With r2SCAN, we obtain for the (107) face of Ti2V2Ni (space group I4/mmm) (non-spin-polarized) a surface energy of 2.41 J/m².
Calculations on the (210) face of YZr2Sn (space group Fm-3m) with r2SCAN yield a surface energy of 0.95 J/m².
With r²SCAN+rVV10, we obtain for the (0001) face of vanadium ditelluride (space group P-3m1) a surface energy of 0.20 J/m².
With r²SCAN+U, we obtain for the (110) face of MgMo2O4 (space group Fd-3m) (remark: may be polar) a surface energy of 1.89 J/m².
Calculations on the (110) surface of Fe4GaAl3 (space group I4/mmm) with r2SCAN yield a surface energy of 1.62 J/m².
With r2SCAN, we obtain for the (100) face of SrIr4B4 (space group P4_2/n) a surface energy of 1.51 J/m².
Calculations on the (121) face of Ca3Ta2O8 (space group I4_1/a) with r2SCAN yield a surface energy of 0.84 J/m².
Calculations on the (3-2-12) surface of Ag6In (space group R-3) with r2SCAN yield a surface energy of 0.87 J/m².
With r2SCAN, we obtain for the (10-2) face of LaTa3O9 (space group P2_1/m) a surface energy of 0.63 J/m².
With r2SCAN, we obtain for the (100) face of Cd3ZnS4 (space group P-43m) a surface energy of 0.66 J/m².
Calculations on the (10-10) face of MgHgSeS (space group P3m1) with r2SCAN yield a surface energy of 0.33 J/m².
Calculations on the (11-1) face of K3SiTe3 (space group C2/m) with r²SCAN+rVV10 yield a surface energy of 0.35 J/m².
Calculations on the (102) face of AgCu2SbSe4 (space group I-42m) with r2SCAN yield a surface energy of 0.30 J/m².
With r2SCAN, we obtain for the (11-20) face of CuPt-ordered Ga2AsP a surface energy of 0.79 J/m².
Calculations on the (110) surface of Al2SbAs (space group P-4m2) with r²SCAN+rVV10 yield a surface energy of 1.03 J/m².
Calculations on the (211) face of BaLa2O4 (space group Fd-3m) with r2SCAN (remark: may be polar) yield a surface energy of 0.93 J/m².
Calculations on the (041) face of KZnScTe3 (space group Cmcm) with r²SCAN+rVV10 yield a surface energy of 0.41 J/m².
With r2SCAN, we obtain for the (210) face of LiIn5S8 (space group F-43m) a surface energy of 0.47 J/m².
Calculations on the (001) face of CaMg2NiGe3 (space group C2/m) (non-spin-polarized) with r2SCAN yield a surface energy of 0.67 J/m².
Calculations on the (201) face of arsenic(V) oxide (space group P4_12_12) with r²SCAN+rVV10 yield a surface energy of 0.98 J/m².
With r2SCAN, we obtain for the (011) face of Th5SiS4 (space group Immm) a surface energy of 1.11 J/m².
With r2SCAN, we obtain for the (100) face of V3InN (space group Pm-3m) a surface energy of 1.67 J/m².
Calculations on the (010) face of CdGeAsP (space group I2_12_12_1) with r2SCAN yield a surface energy of 0.73 J/m².
Calculations on the (100) face of Hf4N (space group Pm-3m) with r2SCAN yield a surface energy of 1.81 J/m².